Simulation summary

Compound, Case, Theory, Remark, log10(rate on oxidised W / rate on SiO2) at 250 °C, log10(rate on oxidised W / rate on SiO2) at 350 °C
amorphous WO3 with 4.1 OH per nm² (a model of tungsten's native oxide) versus amorphous SiO2 with 4.1 OH per nm², "initial uptake of (2,4-dimethylpentadienyl)(ethylcyclopentadienyl)ruthenium with no inhibitor, precursor at 10 Pa", transition-state theory on optB88-vdW//r2SCAN+rVV10 (no better than guessing on published processes), "r2SCAN+rVV10 missed its lab check on sticking probabilities; first steps on ideal surfaces, not a film's selectivity; one patch of a glass that a learned potential made; the slab has a lower form; this approach missed its lab check on selectivity; uptake on SiO2 is rough", 4.3, 3.4